DFT results

Q: What does r2SCAN meta-GGA give for the (001) face of orthorhombic Rb₂SbF₅ (rubidium pentafluoroantimonate) (space group No. 63) (t_film = 10.2 Å)?
A: The ionization energy is 6.41 eV.